Computed values

[DFT (PBEsol)] ordered Ba1.5Sr0.5Ge [P2_1/m]: theoretical density = 4.98 g cm⁻³, energy relative to competing phases = -1 meV atom⁻¹, DOS at E_F = 0.02 per eV per atom
[DFT (r2SCAN)] RuCuAl2 [P4/mmm]: theoretical density = 6.92 g cm⁻³, energy relative to competing phases = 21 meV atom⁻¹, cohesive energy of the solid = 4.91 eV/atom, DOS at E_F = 0.30 per eV per atom
[r2SCAN+rVV10] ZnSi5P [P-3m1]: theoretical density = 2.85 g cm⁻³, energy relative to competing phases = 40 meV atom⁻¹, cohesive energy of the solid = 4.26 eV/atom
[DFT (r2SCAN)] NbB3 [C2/c]: theoretical density = 6.01 g cm⁻³, energy relative to competing phases = 95 meV atom⁻¹, cohesive energy of the solid = 6.74 eV/atom, DOS at E_F = 0.22 per eV per atom
[r2SCAN+rVV10] La5AuTe4 [C2/m]: theoretical density = 7.03 g cm⁻³, energy relative to competing phases = 15 meV atom⁻¹, cohesive energy of the solid = 5.13 eV/atom, DOS at E_F = 0.62 per eV per atom
[r2SCAN+rVV10] Be3WN4 [Pmn2_1]: theoretical density = 6.26 g cm⁻³, energy relative to competing phases = -2 meV atom⁻¹, cohesive energy of the solid = 5.92 eV/atom
[DFT (r2SCAN)] NaLiCa2Lu2Si2O8F4 [P2_1]: theoretical density = 4.50 g cm⁻³, energy relative to competing phases = 62 meV atom⁻¹, cohesive energy of the solid = 6.00 eV/atom
[r2SCAN+rVV10] Hf2CI2 [P-3c1]: theoretical density = 9.08 g cm⁻³, energy relative to competing phases = 65 meV atom⁻¹, cohesive energy of the solid = 5.77 eV/atom, DOS at E_F = 0.13 per eV per atom
[r2SCAN+U+rVV10] HgTiO3 [R-3]: theoretical density = 8.03 g cm⁻³, energy relative to competing phases = 51 meV atom⁻¹
[r2SCAN+rVV10] Ru2ZnSn [P63/mmc]: theoretical density = 9.92 g cm⁻³, energy relative to competing phases = 193 meV atom⁻¹, cohesive energy of the solid = 4.58 eV/atom, DOS at E_F = 0.75 per eV per atom
[r2SCAN+rVV10] stannite-type Cu2ZnGeTe4: theoretical density = 6.00 g cm⁻³, energy relative to competing phases = 13 meV atom⁻¹, cohesive energy of the solid = 3.19 eV/atom; vs experiment: density 6.067 g/cm³ (stannite, 300 K, X-ray)
[DFT (r2SCAN)] ScMn6Sn6 [P6/mmm]: theoretical density = 7.41 g cm⁻³, DOS at E_F = 0.545 per eV per atom
[DFT (r2SCAN)] Y15Ge32 [P321]: theoretical density = 5.89 g cm⁻³, energy relative to competing phases = 50 meV atom⁻¹, cohesive energy of the solid = 4.57 eV/atom, DOS at E_F = 0.24 per eV per atom
[DFT (r2SCAN)] TiSi2O6 [C2/c]: theoretical density = 3.17 g cm⁻³, energy relative to competing phases = 23 meV atom⁻¹, cohesive energy of the solid = 6.53 eV/atom
[DFT (r2SCAN)] TiSb [P2_13]: theoretical density = 7.18 g cm⁻³, energy relative to competing phases = 34 meV atom⁻¹, cohesive energy of the solid = 4.15 eV/atom, DOS at E_F = 0.53 per eV per atom
[r2SCAN+U+rVV10] V2O5 [Cm]: theoretical density = 3.85 g cm⁻³; vs experiment: V2O5 (Pmmn): density 3.357 g/cm³
[DFT (r2SCAN)] Na2GeTeO6 [R3]: theoretical density = 4.74 g cm⁻³, energy relative to competing phases = -44 meV atom⁻¹, cohesive energy of the solid = 4.22 eV/atom
[DFT (r2SCAN)] CaLaCu4 [C2/m]: theoretical density = 6.29 g cm⁻³, energy relative to competing phases = 16 meV atom⁻¹, cohesive energy of the solid = 3.74 eV/atom, DOS at E_F = 0.60 per eV per atom
[DFT (r2SCAN)] ordered Co3Ge0.4Si0.6 [Immm]: theoretical density = 8.49 g cm⁻³, energy relative to competing phases = 15 meV atom⁻¹, cohesive energy of the solid = 4.78 eV/atom, DOS at E_F = 0.62 per eV per atom
[DFT (r2SCAN)] CaMoO4 [Pbcn]: theoretical density = 4.11 g cm⁻³, energy relative to competing phases = 34 meV atom⁻¹, cohesive energy of the solid = 5.90 eV/atom; vs experiment: CaMoO4 (tetragonal, I41/a): density 4.35 g/cm³ (298 K)
[r2SCAN+rVV10] alluaudite-type NaCdIn2(PO4)3: theoretical density = 4.49 g cm⁻³, energy relative to competing phases = -10 meV atom⁻¹, cohesive energy of the solid = 5.06 eV/atom
[DFT (r2SCAN)] Cu3S2 [R-3m]: theoretical density = 5.41 g cm⁻³, energy relative to competing phases = 33 meV atom⁻¹, cohesive energy of the solid = 3.75 eV/atom, DOS at E_F = 0.56 per eV per atom
[DFT (r2SCAN)] Sc6Ni15Si7 [R3m]: theoretical density = 6.13 g cm⁻³, energy relative to competing phases = 35 meV atom⁻¹, cohesive energy of the solid = 5.26 eV/atom, DOS at E_F = 0.65 per eV per atom
[r2SCAN+rVV10] RbTaN2 [P4/nmm]: theoretical density = 6.90 g cm⁻³, cohesive energy of the solid = 5.71 eV/atom